Computed values

r²SCAN run on wurtzite AlN co-doped with Li (4.17% of cation sites) and V (4.17% of cation sites), fully relaxed, single Al44Li2V2N48 SQS, single domain (remark: not checked against measurements) finished: piezoelectric constant e33 = 1.56 C/m², piezoelectric constant e31 = -0.55 C/m², piezoelectric constant e15 = -0.25 C/m², piezoelectric constant e31,f of a clamped film = -1.03 C/m²
r2SCAN+rVV10 run on wurtzite AlN with 8.33% Nd on the cation sublattice, fully relaxed, single Al44Nd4N48 SQS, single domain (remark: not checked against measurements) finished: piezoelectric constant e33 = 1.52 C/m², piezoelectric constant e31 = -0.60 C/m², piezoelectric constant e15 = -0.38 C/m², piezoelectric constant e31,f of a clamped film = -1.10 C/m²
LDA run on wurtzite AlN co-doped with Zn (8.33% of cation sites) and Zr (8.33% of cation sites), fully relaxed, single Al40Zn4Zr4N48 SQS, single domain (remark: not checked against measurements) finished: piezoelectric constant e33 = 1.94 C/m², piezoelectric constant e31 = -0.73 C/m², piezoelectric constant e15 = -0.37 C/m², piezoelectric constant e31,f of a clamped film = -1.50 C/m²
r²SCAN run on Pca2_1 HfO2:Sn with 6.25% Sn on the cation sublattice and 1.56% uncompensated O vacancies on the O sublattice, 0 GPa, Hf30Sn2O63 quasirandom supercell, single configuration, single domain, 1-axis on the long axis, 3-axis on the polarization vector as defined from cubic fluorite (remark: not checked against measurements) finished: piezoelectric constant e33 = -1.30 C/m², piezoelectric constant e31 = -2.23 C/m², piezoelectric constant e32 = -1.63 C/m², piezoelectric constant e15 = -0.37 C/m², piezoelectric constant e24 = 0.57 C/m²